Task: estimate the r²SCAN result for AuAg2 (space group C2/m).
Answer: unscreened plasma frequency 7.93 eV, v_F,rms 12.5 ×10⁵ m/s, ρλ 10.1 ×10⁻¹⁶ Ω m², smallest principal plasma frequency 7.61 eV, max. plasma freq. 8.39 eV and ρλ product along the best axis 8.65 ×10⁻¹⁶ Ω m²

Task: estimate the r²SCAN result for Ir3Co7 (space group Amm2).
Answer: unscreened plasma frequency 4.73 eV, v_F,rms 3.36 ×10⁵ m/s, ρλ 8.34 ×10⁻¹⁶ Ω m², smallest principal plasma frequency 4.16 eV, max. plasma freq. 5.07 eV and ρλ product along the best axis 7.46 ×10⁻¹⁶ Ω m²

Task: estimate the r²SCAN result for Zn3Mg4 (space group P6/mmm).
Answer: unscreened plasma frequency 6.49 eV, v_F,rms 9.53 ×10⁵ m/s, ρλ 12.2 ×10⁻¹⁶ Ω m², smallest principal plasma frequency 6.44 eV, max. plasma freq. 6.52 eV and ρλ product along the best axis 12.2 ×10⁻¹⁶ Ω m²

Q: What does r²SCAN give for Rh2Ni5Cr (space group Pbam)?
A: The unscreened plasma frequency is 4.15 eV, the v_F,rms is 2.58 ×10⁵ m/s, the ρλ is 8.59 ×10⁻¹⁶ Ω m², the smallest principal plasma frequency is 3.97 eV, the max. plasma freq. is 4.39 eV and the ρλ product along the best axis is 7.96 ×10⁻¹⁶ Ω m².

Task: estimate the r²SCAN result for Sc3Ag2Al (space group P4/mmm).
Answer: unscreened plasma frequency 3.66 eV, v_F,rms 4.42 ×10⁵ m/s, ρλ 16.8 ×10⁻¹⁶ Ω m², smallest principal plasma frequency 2.83 eV, max. plasma freq. 4.01 eV and ρλ product along the best axis 14.3 ×10⁻¹⁶ Ω m²

Task: estimate the r²SCAN result for Au2RuLa6O (space group P21/c).
Answer: unscreened plasma frequency 1.63 eV, v_F,rms 1.97 ×10⁵ m/s, ρλ 39.5 ×10⁻¹⁶ Ω m², smallest principal plasma frequency 1.38 eV, max. plasma freq. 1.81 eV and ρλ product along the best axis 33.5 ×10⁻¹⁶ Ω m²

Task: estimate the r²SCAN result for Zn5Zr4La (space group P4/mmm).
Answer: unscreened plasma frequency 2.36 eV, v_F,rms 3.08 ×10⁵ m/s, ρλ 30.2 ×10⁻¹⁶ Ω m², smallest principal plasma frequency 1.49 eV, max. plasma freq. 2.68 eV and ρλ product along the best axis 24.0 ×10⁻¹⁶ Ω m²

Q: What does r²SCAN give for Nb5Zn (space group Cmmm)?
A: The unscreened plasma frequency is 4.98 eV, the v_F,rms is 4.11 ×10⁵ m/s, the ρλ is 8.87 ×10⁻¹⁶ Ω m², the smallest principal plasma frequency is 4.16 eV, the max. plasma freq. is 6.05 eV and the ρλ product along the best axis is 6.27 ×10⁻¹⁶ Ω m².

Task: estimate the r²SCAN result for GaRh2Sc6 (space group Immm).
Answer: unscreened plasma frequency 1.54 eV, v_F,rms 1.36 ×10⁵ m/s, ρλ 32.4 ×10⁻¹⁶ Ω m², smallest principal plasma frequency 1.30 eV, max. plasma freq. 1.76 eV and ρλ product along the best axis 24.2 ×10⁻¹⁶ Ω m²

Task: estimate the r²SCAN result for Zn16Cu7Hf6 (space group Fm-3m).
Answer: unscreened plasma frequency 2.49 eV, v_F,rms 2.78 ×10⁵ m/s and ρλ 28.6 ×10⁻¹⁶ Ω m²

Q: What does r²SCAN give for Pt6Fe5V (space group Cmmm)?
A: The unscreened plasma frequency is 4.87 eV, the v_F,rms is 4.94 ×10⁵ m/s, the ρλ is 12.0 ×10⁻¹⁶ Ω m², the smallest principal plasma frequency is 4.52 eV, the max. plasma freq. is 5.23 eV and the ρλ product along the best axis is 9.80 ×10⁻¹⁶ Ω m².

Q: What does r²SCAN give for IrSrGe2 (space group Cmcm)?
A: The unscreened plasma frequency is 4.47 eV, the v_F,rms is 6.17 ×10⁵ m/s, the ρλ is 16.1 ×10⁻¹⁶ Ω m², the smallest principal plasma frequency is 3.12 eV, the max. plasma freq. is 5.58 eV and the ρλ product along the best axis is 10.5 ×10⁻¹⁶ Ω m².

Q: What does r²SCAN give for Ga3Ni2Sr2 (space group C2/m)?
A: The unscreened plasma frequency is 3.63 eV, the v_F,rms is 4.80 ×10⁵ m/s, the ρλ is 19.5 ×10⁻¹⁶ Ω m², the smallest principal plasma frequency is 2.92 eV, the max. plasma freq. is 4.29 eV and the ρλ product along the best axis is 15.3 ×10⁻¹⁶ Ω m².

Task: estimate the r²SCAN result for Pd3CaSi2 (space group C2/m).
Answer: unscreened plasma frequency 3.21 eV, v_F,rms 4.15 ×10⁵ m/s, ρλ 21.1 ×10⁻¹⁶ Ω m², smallest principal plasma frequency 2.09 eV, max. plasma freq. 3.93 eV and ρλ product along the best axis 14.3 ×10⁻¹⁶ Ω m²

Q: What does r²SCAN give for Pd4NiCa2As3 (space group P-4m2)?
A: The unscreened plasma frequency is 3.36 eV, the v_F,rms is 3.76 ×10⁵ m/s, the ρλ is 17.5 ×10⁻¹⁶ Ω m², the smallest principal plasma frequency is 2.23 eV, the max. plasma freq. is 3.80 eV and the ρλ product along the best axis is 14.3 ×10⁻¹⁶ Ω m².

Task: estimate the r2SCAN+rVV10 result for PuTh2Cs3Se6 (space group C2/m).
Answer: unscreened plasma frequency 1.76 eV, v_F,rms 3.33 ×10⁵ m/s, ρλ 55.6 ×10⁻¹⁶ Ω m², smallest principal plasma frequency 1.32 eV, max. plasma freq. 1.94 eV and ρλ product along the best axis 46.0 ×10⁻¹⁶ Ω m²